DFT results

Calculations on Al3 Sc1 in Pm-3m, #221 (L1₂ structure, under negative hydrostatic pressure) with RPBE (remark: not checked against measurements; in r2SCAN an instability sets in before the peak) yield an ideal hydrostatic tensile strength (first maximum of the true stress) of 13.4 GPa and a mean linear engineering strain corresponding to the ideal strength of 16 %.